Computed values

Calculations on the point defect Hg<sub>Ge</sub> in rutile GeO<sub>2</sub> (charge -1, spin 1/2, about D2h symmetry, nucleus: Ge with 6 O at 1.83 to 1.94 Å, 2.93 Å from the atom with the most spin, mean of 2 alike) with r2SCAN on HSE06 geometries yield a ⁷³Ge NQCC (eQV_zz/h) of -28.6 MHz and a local spin population from Voronoi analysis of -0.002 electrons.